Calculated properties

Q: What does r2SCAN+U+rVV10 shifted to the HSE06 gap give for Ge₂VI₆ (space group C2/m)?
A: The refractive index at 589 nm (at 37° from a) is 2.68, the refractive index at 589 nm (along b) is 2.86 and the refractive index at 589 nm (at 51° from c) is 2.87.

When CaTiO3 (perovskite, Pnma) is measured, the refractive index is 2.34 (at 589 nm). When CaTiO3 (perovskite, orthorhombic, Pnma) is measured, the refractive index is 2.4 (at 589 nm, mean index).
Q: What does r2SCAN shifted to the HSE06 gap give for CaTiO₃ (space group P4mm)?
A: The refractive index at 589 nm (across c) is 2.20 and the refractive index at 589 nm (along c) is 2.17.

Q: What does r2SCAN+rVV10 shifted to the HSE06 gap give for C₁₅H₈BrCl₂FO (space group Pc)?
A: The refractive index at 589 nm (at 39° from c) is 1.81, the refractive index at 589 nm (along b) is 1.90 and the refractive index at 589 nm (at 34° from a) is 2.14.

Q: What does r2SCAN shifted to the HSE06 gap give for NaSrInF₆ (space group P3̄1c)?
A: The refractive index at 589 nm (across c) is 1.42 and the refractive index at 589 nm (along c) is 1.41.

Q: What does r2SCAN+rVV10 shifted to the HSE06 gap give for YInI₄ (space group C2/m)?
A: The refractive index at 589 nm (nearly perpendicular to the bc plane) is 2.28, the refractive index at 589 nm (along b) is 2.35 and the refractive index at 589 nm (at 7° from c) is 2.60.

Q: What does r2SCAN shifted to the HSE06 gap give for Tm₆TeO₁₂ (space group R3̄)?
A: The refractive index at 589 nm (across c) is 1.94 and the refractive index at 589 nm (along c) is 1.92.

Task: estimate the r2SCAN+rVV10 shifted to the HSE06 gap result for AgPSe₃ (space group C2/m).
Answer: refractive index at 589 nm (at 25° from a) 3.33, refractive index at 589 nm (along b) 3.69 and refractive index at 589 nm (at 63° from c) 4.17

Q: What does r2SCAN shifted to the HSE06 gap give for Tl₂Ca₄O₆(CO₃) (space group Imm2)?
A: The refractive index at 589 nm (along a) is 2.04, the refractive index at 589 nm (along b) is 2.07 and the refractive index at 589 nm (along c) is 2.06.

Q: What does r2SCAN shifted to the HSE06 gap give for KAl₂VO₆ (space group C2/c)?
A: The refractive index at 589 nm (at 13° from a) is 1.80, the refractive index at 589 nm (at 35° from c) is 1.81 and the refractive index at 589 nm (along b) is 1.83.

Q: What does r2SCAN+rVV10 shifted to the HSE06 gap give for FrNa₅P₂ (space group Immm)?
A: The refractive index at 589 nm (along a) is 2.93, the refractive index at 589 nm (along b) is 2.58 and the refractive index at 589 nm (along c) is 3.22.

Task: estimate the r2SCAN shifted to the HSE06 gap + spin-orbit coupling result for NaCaBi (space group P6̄2m).
Answer: refractive index at 589 nm (across c) 3.82 and refractive index at 589 nm (along c) 3.39

Q: What does r2SCAN+rVV10 shifted to the HSE06 gap give for K₂Ba₃Cu₂Sb₂S₁₀ (space group C2/m)?
A: The refractive index at 589 nm (nearly perpendicular to the bc plane) is 2.44, the refractive index at 589 nm (at 5° from c) is 2.62 and the refractive index at 589 nm (along b) is 2.76.